Calculated properties

orthorhombic Y3Ge5(010) surface, outermost layer Ge, subsurface Y | DFT (r2SCAN) | vacuum work function 3.96 eV
Co5Ni(10-11) surface (P-62m, No. 189), outermost layer Co, subsurface Co and Ni | DFT (r2SCAN) | vacuum work function 4.27 eV
Nb3Ir(111) surface (Pm-3n, No. 223), outermost layer Ir, subsurface 3 Nb | DFT (r2SCAN) | vacuum work function 3.88 eV
Zr3GaC(001) surface (Cmcm, No. 63), outermost layer Zr, subsurface C | DFT (r2SCAN) | vacuum work function 3.47 eV
ScZr2N2(103) surface (Immm, No. 71), outermost layer ScZr2N2, subsurface ScZr2N2 | DFT (r2SCAN) | vacuum work function 2.90 eV
CaLa2C (P-3m1), (10-11) surface, ending in half a plane of Ca over La | DFT (r2SCAN) | vacuum work function 2.52 eV
Eu2Co12P7(0001) surface (P-6, No. 174), outermost layer EuCo6P4, subsurface EuCo6P3 | DFT (r2SCAN) | vacuum work function 4.27 eV
Ba7Bi3O2(101) surface (I4/mmm, No. 139), outermost layer a half layer of Ba, subsurface BaO | r²SCAN+rVV10 | vacuum work function 2.52 eV
Sc2CoAl4Ge2 (I4/mmm), (103) surface, ending in Sc over Al | DFT (r2SCAN) | vacuum work function 3.32 eV
Ni3Te2Se4(201) surface (C2/m, No. 12), outermost layer Te, subsurface Ni | DFT (r2SCAN) | vacuum work function 4.98 eV
TmPtAl (Pnma), (101) surface, ending in TmPt over Tm | DFT (r2SCAN) | vacuum work function 3.28 eV
Fe5Ga2B2 (Cmce), (110) surface, ending in Fe over B | DFT (r2SCAN) | vacuum work function 4.61 eV
Ca5Ge3(101) surface (I4/mcm, No. 140), outermost layer a half layer of Ca, subsurface Ca and Ge | DFT (r2SCAN) | vacuum work function 2.98 eV
LaMgPd(0001) surface (P-62m, No. 189), outermost layer Mg3Pd2, subsurface La3Pd | DFT (r2SCAN) | vacuum work function 3.46 eV
Mo4Co2C (Fd-3m), (100) surface, ending in half a plane of Mo over Mo | DFT (r2SCAN) | vacuum work function 3.83 eV
HfZr2IrAu2Al3(011) surface (Amm2, No. 38), outermost layer Al, subsurface ZrIrAl, Al, Au and Hf | DFT (r2SCAN) | vacuum work function 4.12 eV